Simulation summary

compound  space group  system  functional  remark  result
Sn₄GeCSi₁₀  Pm  -  PET-OMAD-S (machine-learned potential)  -  energy of formation 0.2 eV/atom
ordered Ta₀.₂₅Nb₀.₇₅S₂  P3̄m1  -  r²SCAN+D3(BJ)  -  energy of formation -1.3 eV/atom
InAl₂P₂As  P3m1  -  HSEsol  -  computed smallest direct gap 2.465 eV
half-Heusler TiPtGe (110)  -  4.2 Å film  PBE  doubtful: it includes the strain energy of another functional's geometry  surface energy 1.8 J/m2
pyrite-type PdSe₂ (010)  -  9.5 Å film  PBE  doubtful: it includes the strain energy of another functional's geometry  surface energy 0.1 J/m2
BaCa₂As₂ (100)  Cmc2₁  4.6 Å film  PBEsol  -  mean distance to the nearest neighbour 2.918 Å; distance between the film's outermost nuclei 5.094 Å; shortest distance between two atoms 2.836 Å
BiSb₃Se₃Te₃  Pm  two-dimensional (2D) nanosheet, 1 layer  LAK  doubtful  ionization energy 4.9 eV
In₂YAlN₄  P3m1  -  PET-OMat-S (machine-learned potential)  -  volume 15 Å³/atom